Computed values

formula & space group & system & functional & remark & result \\
\hline
AuCuSiSe$_{3}$ & Cc, monoclinic & - & r²SCAN+rVV10 & - & shear modulus μ 23 GPa; Young's modulus 57 GPa \\
SrMg2TeO6 & C2/m & temperature: 300 & Boltzmann equation in PET-MAD, on a structure that the potential relaxed and DFT didn't & - & fractional contribution of the wave-like channel to κ$_{ph}$ at T = 300 K from the BTE using a machine-learning potential (MLP) 3.22 %; MLIP-BTE ratio of four-phonon to total scattering for heat-conducting modes at T = 300 K 3.8 %; cutoff MFP giving half of the total lattice thermal conductivity at 300 K by the BTE with a machine-learned force field 19.8 nm; lattice thermal conductivity κ$_{a}$ at 300 K (Boltzmann transport, ML potential) 9.88 W/(m·K); MLIP-BTE κ$_{l}$ ∥ b at 300 K 7.58 W/(m·K); c-axis lattice thermal conductivity at 300 K from the Boltzmann transport equation with a machine-learned potential 5.70 W/(m·K) \\
scheelite-type W$_{2}$SmNaO$_{8}$ & I$\bar{4}$, tetragonal & - & DFT (r2SCAN) & - & calculated density 7.08 g/cm^3; decomposition energy (negative if stable) -35 meV/atom \\
GaTeBr & Pnnm, orthorhombic & scheme: MBD-FI, parts: layers & HSE06+TS (on r²SCAN+D3's structures) & - & interlayer binding energy at the HSE06+TS level 12.0 meV Å⁻² \\
SrZrN2 & R-3m & - & hybrid DFT (HSE06) & - & magnetic moment 0.0 Bohr magnetons per atom \\
ScYBr$_{4}$Cl$_{2}$ & C2/m, monoclinic & - & r²SCAN+rVV10 & - & E$_{form}$ -2.2 eV per atom \\
MgTi4S7 & P-3m1 & - & r²SCAN+rVV10 & - & mean atomic volume 18 A^3/atom \\
Cr$_{4}$Bi$_{3}$SmO$_{12}$ & Pm, monoclinic & - & a learned potential, at 300 K with vibrations, on a structure that the potential relaxed and DFT didn't & - & V(300 K) from an ML potential including phonons 11.54 A^3/atom \\
SbSiSe$_{3}$ & P$\bar{3}$1m, trigonal & - & HSE06+D3 & - & mean atomic volume 25 A^3/atom \\
CuSi2O5 & Pnma & temperature: 300 & DFT (r2SCAN) & without scattering by spins & lattice contribution to the thermal conductivity at 300 K, maximized over direction (Boltzmann equation, r2SCAN functional) 13.37 W/(m·K); Tr(κ$_{L}$)/3 of the isotopically pure material at 300 K (BTE, r2SCAN functional) 6.70 W/(m·K); κ$_{lat}$ along the a axis at 300 K from the phonon Boltzmann equation in r2SCAN 1.99 W/(m·K); lattice thermal conductivity along the b axis at 300 K (BTE, r2SCAN) 13.37 W/(m·K); phonon thermal conductivity along the c axis at 300 K from r2SCAN Boltzmann transport calculations 4.42 W/(m·K) \\
GaInTe$_{3}$Se$_{2}$ & Cm, monoclinic & - & hybrid DFT (HSE06) & - & calculated smallest direct band-gap energy E$_{g}$,dir 1.16 eV \\
CsMg$_{3}$GeBi & P4/nmm, tetragonal & - & hybrid DFT (HSE06) & - & E$_{form}$ -0.4 eV per atom \\
Ti$_{3}$Hf & P6/mmm, hexagonal & - & DFT (r2SCAN) & - & calculated density 7.16 g/cm^3; E$_{coh}$ per atom 5.11 eV per atom; electronic DOS g(E$_{F}$) 0.613 per eV per atom \\
Sc$_{7}$Au$_{8}$YS$_{16}$ & Pm, monoclinic & - & r²SCANh & - & calculated E$_{g}$ (with SOC) 2.33 eV; calculated density 6.11 g/cm^3; decomposition energy (negative if stable) 68 meV/atom \\
Mo$_{3}$ZnO$_{7}$ & R3, rhombohedral & - & r²SCANh & - & magnetic moment 0.0 Bohr magnetons per atom \\
Nb$_{2}$Ta$_{2}$SrO$_{6}$ & P4/mmm, tetragonal & - & r²SCAN, from the Fermi surface & - & mean plasma frequency 3.30 eV \\